{"compound": "tetragonal Ba2La4Sb3O2 (101) surface", "space_group": "I4/mmm, no. 139", "system": "9.7 Å thick layer", "method": "r2SCAN", "surface energy [J/m²]": 0.73}
{"compound": "tetragonal ordered ScAs0.5Sb0.5 (110) surface", "space_group": "P4/mmm, no. 123", "system": "14.0 Å thick layer", "method": "rMS-RPBEl", "remark": "doubtful: it includes the strain energy of another functional's geometry", "surface energy [J/m²]": 0.48}
{"compound": "InSnBi", "space_group": "F-43m", "system": "(110) surface, 12.9 Å film", "method": "SG4", "remark": "doubtful: it includes the strain energy of another functional's geometry", "surface energy [J/m²]": 0.36}
{"compound": "orthorhombic LiCaBi (100) surface", "space_group": "Pnma, no. 62", "system": "7.7 Å thick layer", "method": "r2SCAN", "surface energy [J/m²]": 0.81}